gold diffusion along the Σ11 (113)[1-10] symmetric tilt grain boundary in face-centered cubic rhodium / r2SCAN meta-GGA (remark: this method missed its lab check) / ΔE_seg (reference: most stable solute site in bulk Rh, negative = segregation favored): -0.33 eV